gaseous Ru(dmamp)2, dmamp: 1-dimethylamino-2-methyl-2-propoxo by PBE0-D3(BJ) => triplet → BS singlet spin-state energy ΔE 12.1 kJ/mol
gaseous NiF2 by ωB97M(2)//PBE0-D3(BJ) => triplet → BS singlet spin-state energy ΔE 61.1 kJ/mol